Computed values

| Formula | Symmetry | Case | Theory | Result |
|---|---|---|---|---|
| Co₂ZrSi₂ | No. 139 | uniaxial strain ∥ [110]: -2.25% | DFT-LDA | density of states within about 0.2 eV of the Fermi energy 0.471 states/eV per atom; total energy per atom referenced to zero strain 7.166 meV per atom; uniaxial stress (+ tensile, − compressive) -8.445 GPa |
| KLaTi2O6 | I-42m | +2% uniaxial strain along [001], other dimensions held | DFT (PBEsol) | calculated Eg^dir 1.951 eV |
| Na₂MnSnTe₄ | No. 8 | - | MACE-MPA-0 (machine-learned potential) | V/N 30.3 Å^3/atom |
| tin monoxide (SnO) | - | two-dimensional structure, +4.8% uniaxial strain along the shortest lattice vector, other dimensions fixed | r2SCAN meta-GGA | me* 0.44 m₀ |
| Cr₃S₄ | - | two-dimensional structure, fixed Cr₃Se₄ cell | DFT-LDA | density of states within about 0.2 eV of the Fermi energy 0.525 states/eV per atom; degree of spin polarisation around EF 84.24 %; max. atomic spin moment ms 3.782 Bohr magnetons |
| PbHgTe₂ | No. 166 | - | DFT (PBEsol) | density of states within about 0.2 eV of the Fermi energy 0.355 states/eV per atom; average Fermi velocity 7.162 10⁵ m/s |
| Rb₅Sr₂Bi₃ | No. 139 | - | DFT (PBEsol) | formation enthalpy -0.53 eV per atom |
| LuAuSn | No. 216 | under an applied pressure of 3 GPa | DFT (PBEsol) | calculated Eg 0.00 eV |
| Hf₂ZrSnS₈ | - | two-dimensional structure, fixed Hf₂TiSnS₈ cell | DFT (PBEsol) | mean nearest-neighbour distance 2.514 Å; thickness excluding van der Waals radii 3.253 Å; avg. NN distance at the Zr site (6 neighbors) 2.534 Å |
| manganese(II) chloride (MnCl₂) | No. 12 | - | PBE0 | magnetic moment per atom 0.00 Bohr magnetons per atom |
| MoSn₂Se₆ | No. 148 | - | rev-vdW-DF2 | formation enthalpy -0.34 eV per atom |
| Al₇P₄As₃ | No. 160 | - | GFN1-xTB (tight binding) | lowest zone-center optical phonon frequency (negative if imaginary) 38.79 cm⁻¹ |